Simulation summary

formula; space group; theory; wavenumber of the lowest-lying optical phonon at the Brillouin zone centre (negative if imaginary) [cm-1]
Rb2BrI; R-3m; DFT (r2SCAN); 58.51